Computed values

t-Hf0.5Zr0.5O2 (101) slab in vacuum (P42/nmc, 2 cation layers), indexed on a 3.6 × 3.6 × 5.2 Å cell, Hf and Zr in alternate planes, bare by r2SCAN+rVV10 (remark: not checked against measurements) → mean bond length of oxygen with 3 cation neighbours on the face of higher vacuum level E_vac 2.22 angstrom, average partial charge (Bader) of O with cation coordination number 3 at the higher-vacuum-level termination -1.35 e, mean bond length of oxygen with 4 cation neighbours on the face of higher vacuum level E_vac 2.18 angstrom, average partial charge (Bader) of O with cation coordination number 4 at the higher-vacuum-level termination -1.32 e
a free-standing (100) film of 6 cation layers cut from polar orthorhombic (Pca21) ZrO2, polar axis c, with 2 × (O replaced by NH) on each face per 26 Å² cell by r2SCAN+rVV10 (remark: not checked against measurements) → mean d(M–O_3c) at the surface 2.09 angstrom, mean net Bader charge of surface O coordinated to 3 metal atoms -1.33 e
a free-standing (001) film of 6 cation layers cut from polar orthorhombic (Pca21) HfO2, polar axis c, with 2 × (O replaced by NH) on each face per 26 Å² cell, faces named by its polarization as cut by r2SCAN+rVV10 (remark: not checked against measurements; the film left that phase as it relaxed, and what it became depends on the search) → ⟨M–O⟩ bond length of 3-coordinated O at the positive polar (P⁺) termination 2.05 angstrom, mean net Bader charge of O coordinated to 3 metal atoms at the positive polar face -1.28 e